Calculated properties

Calculations on a sheet of Mo2SSe3 (+1.5% biaxial strain in its plane) with PBE0@PBE yield a computed direct band gap of 2.507 eV.
Calculations on NaBrF₆ (R-3) with SevenNet-l3i5 (machine-learned potential) yield a mean atomic volume of 14 Å^3/atom.
Calculations on ZnMg₂O₃ (P-3m1) (under biaxial strain of +1% in the (11-20) plane, other dimensions fixed) with rigid-ion Morse (force field) yield a strain energy Es of 2.388 meV per atom and an average in-plane stress (tensile positive) of 3.984 GPa.
With PBE+D3, we obtain for BaCsI₃ (Pm-3m) a mean atomic volume of 59 Å^3/atom.